Computed values

Compound, System, Functional, Remark, Work function of the uncoated surface [eV]
bare Al(111), "ordered monolayer of the alkyne C8H6 (R-C≡CH → RCC* + ½ H2, R = phenyl), 4.15 molecules per nm², 2 per cell", rev-vdW-DF2, not checked against measurements, 4.23